Relaxed structures from a DFT study of a free-standing (001) film of 6 cation layers cut from polar orthorhombic (Pca21) HfO2; polar axis c, with 3 H2O taken up on each face per 26 Å² cell, faces named by its polarization as cut

They can include metastable forms, forms that only their symmetry keeps from distorting, and reference structures, such as a clean host or a free molecule. Many lattices were held, and may come from another functional. Learned potentials proposed many of the starting structures, and made any amorphous part.

A film (12 H, 12 Hf and 30 O atoms), relaxed in r2SCAN+rVV10:
54
Lattice="5.0147 0 0 0 5.2247 0 0 0 35.2" pbc="T T F"
H 3.676 1.658 6.997
O 2.857 1.565 7.49
H 2.896 2.245 8.201
H 2.381 0.442 8.879
H 0.01 5.201 9.304
O 2.152 0.394 9.824
O 2.899 2.997 9.804
H 3.635 3.657 9.766
H 1.002 1.584 10.027
O 0.327 2.275 10.216
O 4.712 4.882 10.159
Hf 3.618 1.368 11.092
Hf 1.44 3.934 11.063
O 2.308 2.389 12.229
O 2.74 5 12.191
O 4.818 1.114 12.728
O 0.209 3.73 12.7
Hf 3.946 4.801 13.849
Hf 1.073 2.196 13.861
O 2.495 0.942 14.785
O 2.522 3.557 14.792
O 5 3.411 15.245
O 0.013 0.796 15.254
Hf 3.568 2.157 16.178
Hf 1.446 4.771 16.179
O 2.809 0.535 17.287
O 2.201 3.144 17.286
O 4.709 2.091 17.881
O 0.303 4.703 17.882
Hf 3.951 0.465 18.989
Hf 1.061 3.078 18.989
O 2.493 1.828 19.922
O 2.519 4.44 19.916
O 0.012 1.678 20.378
O 4.999 4.29 20.38
Hf 1.43 0.43 21.314
Hf 3.582 3.039 21.316
O 2.301 4.118 22.439
O 2.704 1.507 22.455
O 0.203 0.22 22.964
O 4.807 2.828 22.968
Hf 3.909 1.271 24.1
Hf 1.108 3.875 24.084
O 2.194 0.346 24.962
H 1.534 1.078 24.996
O 2.802 2.954 24.963
H 3.462 3.639 25.213
O 0.362 2.221 25.331
O 4.648 4.834 25.358
H 0.526 2.137 26.275
H 4.934 4.993 26.27
H 1.904 0.269 26.698
O 1.328 0.366 27.494
H 1.769 5.117 28.203
